the intermediate in the aqueous cleavage of the Si-Ge bond of SiH2-Ge on an edge of a ten-atom cage cut from silicon and capped with H, as on a (100) face, with Si elsewhere (a cluster model of SiGe) by OH⁻ (3 further explicit waters, etchant at 1 mol/L, direct path with no adduct; at this point: with the bond broken and a new group on the center) was studied in ωB97M-V/SMD//B3LYP-D4, where its intrinsic atomic orbital partial charge on the central silicon atom equals 0.87 e, its IAO-derived partial atomic charge on the Ge being displaced equals -0.48 e and its WBI of the newly formed Si–O bond equals 0.73.
the third transition state in the aqueous cleavage of the Si-H bond of Si(OH)3-H by NH2O⁻ (3 further explicit waters, etchant at 1 mol/L, associative path; at this point: H transfer) was studied in ωB97M-V/SMD//B3LYP-D4, where its intrinsic atomic orbital partial charge on the central silicon atom equals 1.91 e and its IAO-derived partial atomic charge on the H being displaced equals -0.46 e.
the third transition state in the aqueous cleavage of the Si-Si bond of Si(OH)F-Si on an edge of a ten-atom cage cut from silicon and capped with H, as on a (100) face (a cluster model of silicon) by HF with H3O⁺ (3 further explicit waters, etchant at 1 mol/L, its parts already together, associative path; at this point: 2 H transfers) was studied in ωB97M-V/SMD//B3LYP-D4, where its intrinsic atomic orbital partial charge on the central silicon atom equals 1.64 e and its IAO-derived partial atomic charge on the Si being displaced equals -0.32 e.
Within ωB97M-V/SMD//B3LYP-D4, the third transition state in the aqueous cleavage of the Si-Si bond of SiF3-SiH2OH (a cluster model of silicon) by F⁻ (3 further explicit waters, etchant at 1 mol/L, associative path; at this point: 4 H transfers) is found to have an intrinsic atomic orbital partial charge on the central silicon atom of 2.08 e and an IAO-derived partial atomic charge on the Si being displaced of 0.20 e.
Within ωB97M-V/SMD//B3LYP-D4, the third transition state in the aqueous cleavage of the Si-H bond of SiH(NH2)2-H (a cluster model of hydrogen-rich nitride or polysilazane) by OH⁻ (3 further explicit waters, etchant at 1 mol/L, associative path; at this point: H transfer) is found to have an intrinsic atomic orbital partial charge on the central silicon atom of 1.54 e and an IAO-derived partial atomic charge on the H being displaced of -0.43 e.
Within ωB97M-V/SMD//B3LYP-D4, the third transition state in the aqueous cleavage of the Si-Ge bond of SiH(GeH3)(OH)-GeH3 (a cluster model of SiGe) by F⁻ with NH4⁺ (3 further explicit waters, etchant at 1 mol/L, its parts already together, associative path; at this point: H transfer) is found to have an intrinsic atomic orbital partial charge on the central silicon atom of 1.30 e and an IAO-derived partial atomic charge on the Ge being displaced of -0.14 e.